Cs3Rb3Bi2 [#156], (11-20)-oriented surface, slab thickness = 12.9 Å by GGA-PBEsol => conduction band minimum below the vacuum level 2.20 eV
Au6Ag2Ge [Cmmm], (010) surface, 21.1 Å film by HISS => computed band gap 0.00 eV